formula	space group	system	functional	remark	result
PtGaSi	#129	neutral Si_Ga, 24-atom simulation cell, with respect to the elemental phases	r²SCAN	-	formation energy 0.3 eV
Cs5Nb2S4Br9	Immm	neutral Nb-on-Br antisite (site 1 of 3), 40-atom cell	PBEsol	-	net spin moment of the cell 6 μB
BaNbNiAs2	#119	neutral Ni_i, periodic cell with 25 atoms	r2SCAN+rVV10	-	density of states within about 0.4 eV of the Fermi level 0.462 states/eV per atom
KTlSe3	#36	Zn_Tl, site fraction 1/8	r²SCAN	-	lattice constant a 7.653 Å; lattice constant b 10.28 Å; lattice constant c 7.629 Å; mean distance from the doped site to its 2 nearest neighbours 2.472 Å; change in volume per atom -1.013 %
PdZn5	#38	-	HSE06	-	density of states within about 0.2 eV of the Fermi level 0.242 states/eV per atom
Sc2Pd8Zn2InGa3	#71	-	optB88-vdW	doubtful: it includes the strain energy of another functional's geometry	energy of mixing from ScPd4ZnGa2 and ScPd4ZnIn2 in the Immm structure 5.024 meV/atom
RuAsSe(0 0 1) surface	#14	thickness t = 11.3 Å	LDA	doubtful: it includes the strain energy of another functional's geometry	surface energy 1.2 J/m²
YNi2CuGa4	R-3m	-	PBEsol	-	volume 15 Å³ per atom
Sc2InN	-	(10-10)-oriented slab, slab thickness of about 14 Å, indexed in the ordered cell, In atoms nearest the surface replaced with Ga	HISS	-	theoretical band gap 0.0 eV
SrCd6Ag4	#187	-	PET-OMat-S (machine-learned potential)	-	bulk modulus 52 GPa
In3AlAs4	R3m	neutral As interstitial, 48-atom cell, from the pure elements	LDA	doubtful: it includes the strain energy of another functional's geometry	formation energy 1.9 eV
NaNiO6I(11-20) surface	#149	thickness t = 7.4 Å	r²SCAN	-	largest spin moment on one atom 0.872 μB
MgVO3	#63	Bi_Mg, site fraction 1/6	HSE06	-	theoretical widest gap near the Fermi level 1.887 eV; theoretical gap between filled and empty levels 1.569 eV; net spin moment of the cell 7 μB; largest spin moment on one atom 0.812 μB
K2HfPoO6	#225	-	HSE06	-	theoretical widest gap near the Fermi level 2.578 eV; theoretical gap between filled and empty levels 2.170 eV
Sc4C3	#220	W_Sc, site fraction 1/16	PBEsol	-	reflectance at 589 nm 46.76 %; extinction coefficient at 589 nm 2.295; refractive index at 193 nm 2.024; extinction coefficient at 193 nm 2.029
stannite-type copper zinc germanium sulfide	-	Nb_Zn, site fraction 1/5	LDA	doubtful: it includes the strain energy of another functional's geometry	substitution energy 1.2 eV
Cu2C2N2TeS	#6	-	PBEsol	-	volume 20 Å³ per atom
Ga2Al4AsSb5	#25	Pb_Ga, site fraction 1/8	TASK	-	theoretical widest gap near the Fermi level 0.709 eV; theoretical gap between filled and empty levels 0.000 eV
MgCdSeTe	Cc	(010) surface, 13.2 Å film	LDA	doubtful: it includes the strain energy of another functional's geometry	surface energy 0.4 J/m²
L12 TiAl3	Pm-3m	(111) surface, 4.6 Å film	PET-OMat-S (machine-learned potential)	-	surface energy 1.2 J/m²
RuBiO4(0 0 1) surface	#14	thickness t = 7.3 Å	PBEsol	-	theoretical band gap 0.0 eV
CaPtH4(0 0 1) surface	#71	thickness t = 10.2 Å	LDA	-	electron affinity 4.9 eV
In2GaAl2As5(0 1 0) surface	#44	thickness t = 6.2 Å	LDA	-	ionization potential 5.2 eV
Cs2Rb2HgBi2(11-20) surface	#166	thickness t = 15.9 Å	r²SCAN	-	electron affinity 2.2 eV